rVV10 run on HfSn3SSe7 (space group P3m1), +1.2% biaxial strain in the (0001) plane finished: E_strained − E_unstrained = 2.548 meV per atom, ⟨σ_∥⟩ (tension positive) = 1.265 GPa
GGA-PBEsol run on Al2In2P3Sb (space group R3m), -1% biaxial strain in the (11-20) plane finished: E_strained − E_unstrained = 2.064 meV per atom, ⟨σ_∥⟩ (tension positive) = -1.332 GPa
PET-MAD-S 1.6 (machine-learned potential) run on Na2YBiTe3Se (space group Pm), +1% biaxial strain in the (010) plane finished: E_strained − E_unstrained = 0.994 meV per atom, ⟨σ_∥⟩ (tension positive) = 0.532 GPa
rev-vdW-DF2 run on LaTaO4 (space group Cmc21), +3% biaxial strain in the (100) plane finished: E_strained − E_unstrained = 14.47 meV per atom, ⟨σ_∥⟩ (tension positive) = 5.852 GPa
r2SCAN+D3(BJ) run on ZnCd3STe3 (space group R3m), +3% biaxial strain in the (11-20) plane finished: E_strained − E_unstrained = 13.69 meV per atom, ⟨σ_∥⟩ (tension positive) = 2.380 GPa
SevenNet-0 (machine-learned potential) run on indium aluminum selenide In3AlSe6 (space group R3), +1.5% biaxial strain in the (0001) plane finished: E_strained − E_unstrained = 3.368 meV per atom, ⟨σ_∥⟩ (tension positive) = 1.429 GPa
MACE-MPA-0 (machine-learned potential) run on La2YO3 (space group P-3m1), +2.4% biaxial strain in the (0001) plane, other dimensions held finished: E_strained − E_unstrained = 17.63 meV per atom, ⟨σ_∥⟩ (tension positive) = 6.902 GPa
PET-MAD-S 1.6 (machine-learned potential) run on Cu3AsS4 (space group P-43m), +3% biaxial strain in the (111) plane, other dimensions held finished: E_strained − E_unstrained = 18.18 meV per atom, ⟨σ_∥⟩ (tension positive) = 4.926 GPa